Calculated properties

We ran PBE0 on LuSi2TaO8 (space group I-4) (same cell size and shape as LaSi2TaO8) and found that its calculated band gap Eg is 5.68 eV.